DFT results

r2SCAN run on Sc7As2Te2 (051) (Imm2) finished: surface energy = 0.95 J/m2